DFT results

tetragonal YZr₂Cu [No. 99] was studied in MACE-MPA-0 (machine-learned potential), where its elastic constant C44 equals 40.41 GPa, its νH equals 0.282, its aggregate compressional wave velocity VP equals 4.345 km/s, its shear sound speed (polycrystalline) equals 2.393 km/s and its elastic Debye temperature θD equals 281.7 K.

chalcopyrite ZnGeSb2 [I-42d] was studied in PET-OMAD-S (machine-learned potential), where its elastic constant C44 equals 32.48 GPa, its νH equals 0.285, its aggregate compressional wave velocity VP equals 3.823 km/s, its shear sound speed (polycrystalline) equals 2.096 km/s and its elastic Debye temperature θD equals 228.8 K.

Within PET-OMat-S (machine-learned potential), tetragonal Cu₃AsTe₄ [No. 121] is found to have an elastic constant C44 of 20.79 GPa, a νH of 0.366, an aggregate compressional wave velocity VP of 3.511 km/s, a shear sound speed (polycrystalline) of 1.612 km/s and an elastic Debye temperature θD of 179.9 K.

Within DFT (PBEsol), Ta5VCN2 [P3m1] is found to have an elastic constant C44 of 120.8 GPa, a νH of 0.290, an aggregate compressional wave velocity VP of 5.621 km/s, a shear sound speed (polycrystalline) of 3.055 km/s and an elastic Debye temperature θD of 432.8 K.

Within PET-OMat-S (machine-learned potential), tetragonal La₂GaSi₂ [No. 127] is found to have an elastic constant C44 of 58.76 GPa, a νH of 0.244, an aggregate compressional wave velocity VP of 4.285 km/s, a shear sound speed (polycrystalline) of 2.494 km/s and an elastic Debye temperature θD of 284.6 K.

NbW4RuC6 [P-6m2] was studied in PET-OMat-S (machine-learned potential), where its elastic constant C44 equals 172.4 GPa, its νH equals 0.250, its aggregate compressional wave velocity VP equals 6.870 km/s, its shear sound speed (polycrystalline) equals 3.966 km/s and its elastic Debye temperature θD equals 596.1 K.

rhombohedral Cs₃Ag₃As₂ [No. 166] was studied in PET-OMAD-S (machine-learned potential), where its elastic constant C44 equals 9.71 GPa, its νH equals 0.326, its aggregate compressional wave velocity VP equals 2.327 km/s, its shear sound speed (polycrystalline) equals 1.183 km/s and its elastic Debye temperature θD equals 124.7 K.

tetragonal TiPtZn [No. 99] was studied in PET-OMat-S (machine-learned potential), where its elastic constant C44 equals 84.87 GPa, its νH equals 0.293, its aggregate compressional wave velocity VP equals 4.460 km/s, its shear sound speed (polycrystalline) equals 2.412 km/s and its elastic Debye temperature θD equals 323.0 K.

Within PET-MAD-S 1.6 (machine-learned potential), tetragonal Li₂RaSnSe₄ [No. 121] is found to have an elastic constant C44 of 15.26 GPa, a νH of 0.328, an aggregate compressional wave velocity VP of 3.395 km/s, a shear sound speed (polycrystalline) of 1.718 km/s and an elastic Debye temperature θD of 187.0 K.

Within MACE-MPA-0 (machine-learned potential), tetragonal YZrIr₂Al [No. 119] is found to have an elastic constant C44 of 20.09 GPa, a νH of 0.409, an aggregate compressional wave velocity VP of 4.080 km/s, a shear sound speed (polycrystalline) of 1.597 km/s and an elastic Debye temperature θD of 198.9 K.

Within EAM (force field), tetragonal FeNi₅ [No. 123] is found to have an elastic constant C44 of 120.4 GPa, a νH of 0.303, an aggregate compressional wave velocity VP of 5.520 km/s, a shear sound speed (polycrystalline) of 2.937 km/s and an elastic Debye temperature θD of 439.0 K.

rhombohedral In₃GaSe₄ [No. 160] was studied in MACE-MPA-0+D3(BJ) (machine-learned potential), where its elastic constant C44 equals 9.28 GPa and its νH equals 0.261.